{"compound": "SrCa5V4O14", "space_group": "Amm2", "method": "PBEsol", "remark": "doubtful: the cell and its end members may not have kept one structure", "energy of mixing from Sr3V2O7 and Ca3V2O7 in the I4/mmm structure [meV/atom]": 8.438}
{"compound": "ordered Sr₁.₅Ca₁.₅V₂O₇", "space_group": "#65", "method": "HSE06", "remark": "doubtful: it includes the strain energy of another functional's geometry", "energy of mixing from Sr3V2O7 and Ca3V2O7 in the I4/mmm structure [meV/atom]": 8.655}